Crystal  Space group  System  Functional  DOS within ~0.2 eV of E_F [states/eV per atom]
NbRu2Al3  P4/mmm  +3.38% shear strain between [001] and [100]  TPSS  0.704
IrCu5  R32  -  r2SCAN+SOC  0.480